Calculated properties

PET-OMat-S (machine-learned potential) run on KCoSe2 (space group R3m) finished: compression modulus = 50 GPa
r2SCANh+SOC run on LiSeAsS (space group Pm) finished: V/N = 20.8 A^3/atom
DFT (PBEsol) run on CuCdLa2Si2 (space group P-6m2) finished: compression modulus = 79 GPa
PET-OMAD-S (machine-learned potential) run on Nb3TiC2Sn2 (space group P3m1) finished: heat of formation = -0.61 eV per atom
DFT (r2SCAN) run on VLa2CaO6 (space group R-3) finished: heat of formation = -3.33 eV per atom
DFT (r2SCAN) run on Sc3PS2 (space group C2/m) finished: a = 6.429 Å, b-axis length = 3.714 Å, c lattice constant = 9.092 Å, mass per unit volume = 3.518 g/cc, average nearest-neighbor distance = 2.606 Å, average distance between P and its 6 nearest neighbours = 2.598 Å
PET-OMat-S (machine-learned potential) run on Ni2NbTi3 (space group P4/mmm) finished: V/N = 14.9 A^3/atom
optB88-vdW run on InV3 (space group Pm-3n) finished: density of states within about 0.2 eV of the Fermi energy = 1.987 states/eV per atom